Task: estimate the LDA result for Ga2Al5 in C2/m, No. 12.
Answer: mean bond length between the Ga site and its 10 nearest neighbours 2.828 Å